| crystal | case | method | remark | result |
|---|---|---|---|---|
| reaction Ru(CH2CHCHCH2)(PhEt)* → Ru(PhEt)* + CH2CHCHCH2* on Ru(0001) | PhEt: ethylbenzene | RPBE//rev-vdW-DF2 | this method puts whole depositions too far uphill | reaction energy (each species adsorbed separately) -1.30 eV |
| a-In–Ga–Zn–O with cation ratio In:Ga:Zn = 1:1:2 | Zn atom (neighbours O at 1.90, 1.92, 1.94 and 2.05 Å; nearest metal Zn at 3.01 Å; 5.85 Å from the defect) at interstitial H (charge 0; as H on metal; nearest metals Zn at 1.7 Å, In at 1.8 Å, Zn at 2.7 Å, Ga at 3.3 Å and In at 3.4 Å) | LAK on r2SCAN geometries | a learned potential made the glass; the structure isn't a minimum in HSE06; this form is never the stable one in HSE06 | net s spin on the atom (in its PAW sphere) -0.004 electrons; net p spin on the atom (in its PAW sphere) 0.001 electrons; net d spin on the atom (in its PAW sphere) 0.029 electrons |
| an adatom of H on free-standing monolayer h-BN | - | HSE | the conduction band edge is a weakly bound state; such values missed their lab check | transition level below conduction band (+1/0) 3.14 eV; transition level below conduction band (0/-1) 2.69 eV |
| hexagonal GaN | (N$_\text{i}$ + B$_\text{Ga}$) complex, charge 0, spin 1/2, about Cs symmetry, nucleus: N with 1 N at 1.35 Å and 3 Ga at 1.94 to 2.01 Å, 1.35 Å from the atom with the most spin | r2SCAN on HSE06 geometries | - | quadrupole coupling eQVzz/h of ¹⁴N -2.76 MHz; net spin on the atom (in its Voronoi cell) 0.223 electrons |
| zinc-blende BP | point defect Y$_\text{B}$ | DD-RSH-CAM | - | zero phonon line (electron capture at charge +1) 1.10 eV; relaxation energy (electron capture at charge +1) 0.13 eV; mean phonon energy (electron capture at charge +1) 52 meV; lower bound on the Huang Rhys factor (electron capture at charge +1) 2.6; classical barrier to nonradiative capture (electron capture at charge +1) 1.74 eV; emission peak if radiative (electron capture at charge +1) 0.97 eV |
| the reaction CH2CCHC(CH2)OH* → CH2CCHC(CH2)O* + H* on Si-terminated PtSi(011) (axes b < a < c) | - | harmonic transition-state theory on rev-vdW-DF2 | this method missed its lab check on barriers; the barrier may be too low, as DFT didn't follow the whole path | log10 of the forward rate constant in s⁻¹ (200 °C) 7.8; log10 of the forward rate constant in s⁻¹ (300 °C) 8.4; log10 of the forward rate constant in s⁻¹ (400 °C) 8.8; log10 of the backward rate constant in s⁻¹ (300 °C, per site at unit coverages) 1.9; log10 of the reaction probability per collision from the gas (300 °C) 0.0 |
| a-InGaZnO$_{4}$ at a low density of 5.53 g/cm³ | O atom (neighbours Ga at 1.80 Å (which has 4 O), Zn at 2.06 Å (4 O), In at 2.17 Å (6 O)), defect-free, quenched sample 1 | LAK ΔSCF on r2SCAN geometries | not checked against measurements; a learned potential made the glass | core-level O 1s binding-energy shift (relative to its element's mean in the defect-free film) 0.01 eV |
| ceria (CeO$_{2}$) | point defect Mo$_\text{i}$ | r²SCAN | - | distance from the Mo atom to its nearest neighbour, O (charge +6) 1.82 Å; distance from the Mo atom to its nearest neighbour, O (charge +4) 2.13 Å; distance from the Mo atom to its nearest neighbour, O (charge +2) 2.20 Å |
| amorphous In-Zn oxide (In:Zn = 1:5) | Zn atom (neighbours O at 1.88, 1.93 and 1.95 Å; H at 1.74 Å; nearest metal Zn at 2.92 Å; 1.74 Å from the defect) at interstitial H (charge 0; as H on metal; nearest metals Zn at 1.7 Å, Zn at 1.7 Å, Zn at 2.4 Å, Zn at 2.5 Å and Zn at 2.9 Å) | r²SCAN | a learned potential made the glass; the structure isn't a minimum in HSE06; this form is never the stable one in HSE06 | net s spin on the atom (in its PAW sphere) -0.007 electrons; net p spin on the atom (in its PAW sphere) 0.014 electrons; net d spin on the atom (in its PAW sphere) 0.047 electrons |
| gaseous CoH2 | name: cobalt dihydride | binary-encounter-Bethe (BEB) theory on Hartree-Fock orbitals with an ωB97M-V threshold | not checked against measurements; its ionization threshold is unsure; Hartree-Fock's electronic state may differ from DFT's | total electron-impact ionization cross section at 12 eV 0.292 Å²; total electron-impact ionization cross section at 15 eV 1.04 Å²; total electron-impact ionization cross section at 20 eV 2.10 Å²; total electron-impact ionization cross section at 30 eV 3.41 Å²; total electron-impact ionization cross section at 50 eV 4.25 Å²; total electron-impact ionization cross section at 70 eV 4.35 Å² |
| HN(CH$_{3}$)$_{2}$(a) → N(CH$_{3}$)$_{2}$(a) + H(a) on the Si-terminated (111) face of CoSi$_{2}$ | - | optB88-vdW//rev-vdW-DF2 | not checked against measurements | reaction energy (each species adsorbed separately) -0.01 eV |
| H$_{2}$* → 2 H* on (CH$_{3}$)$_{3}$CN-precovered Mo(110) (2.9 (CH$_{3}$)$_{3}$CN/nm²) | 1.75 nm² cell | RPBE//rev-vdW-DF2 | - | reverse activation barrier from the separately adsorbed products 1.18 eV; energy of the transition state relative to the gas-phase reactant -0.02 eV |